First-principles data

Within OFR2, Sb substituting for Te (site 3 of 4) in Nb2MoSe2Te4 in P3m1 (1 in 16) (remark: doubtful: the cells may differ in a second way, such as a distortion that only some of them made, so their differences needn't come from the stated change) is found to have a DOS within ~0.4 eV of E_F of 0.611 states/eV per atom. YCoGe in No. 129 was studied in DFT-HSE06, where its DOS within ~0.4 eV of E_F equals 0.328 states/eV per atom. Within EV93, a neutral ruthenium vacancy in PrRu2Ge2 in No. 139 (25-atom host supercell) is found to have a DOS within ~0.4 eV of E_F of 1.191 states/eV per atom, a spin polarization near E_F of 52.78 %, a total magnetic moment per cell of 11.27 μ_B and a largest local spin magnetic moment μ_spin of 2.015 μ_B. A neutral silicon self-interstitial in BaMg2PtSi in No. 107 (25-atom host supercell) was studied in mBEEF (remark: doubtful: the average over energy may be far from the value at the Fermi level itself, and can even change the other way), where its DOS within ~0.4 eV of E_F equals 0.371 states/eV per atom. Zn substituting for Au in Au in Im-3m (1 in 54) was studied in DFT-PBEsol (remark: doubtful), where its DOS within ~0.4 eV of E_F equals 0.291 states/eV per atom. Within DFT-r2SCAN, a neutral platinum self-interstitial in Y4PtGa3 in No. 1 (32-atom host supercell) is found to have a DOS within ~0.4 eV of E_F of 0.689 states/eV per atom. Within DFT (LDA), a lead substitutional on niobium in A15 Nb3Pt (with 16.7% lead) is found to have a DOS within ~0.4 eV of E_F of 0.890 states/eV per atom. Within MS2, Cu6AuSn in No. 187 is found to have a DOS within ~0.4 eV of E_F of 0.307 states/eV per atom. A gold substitutional on nickel in HfPt2Ni in No. 123 (with 12.5% gold) was studied in DFT-PBEsol, where its DOS within ~0.4 eV of E_F equals 0.424 states/eV per atom. Within mBEEF, TaMo3Se7Te in No. 8 is found to have a DOS within ~0.4 eV of E_F of 0.370 states/eV per atom. Within HISS, a hafnium substitutional on calcium in Ca2In8Sn in No. 65 (1-in-6 replacement) is found to have a DOS within ~0.4 eV of E_F of 0.409 states/eV per atom. Within HSE06+D3(BJ), Sb substituting for Te (site 2 of 4) in TaWS2Te2 in P3m1 (1 in 12) (remark: doubtful: the average over energy may be far from the value at the Fermi level itself, and can even change the other way) is found to have a DOS within ~0.4 eV of E_F of 0.334 states/eV per atom.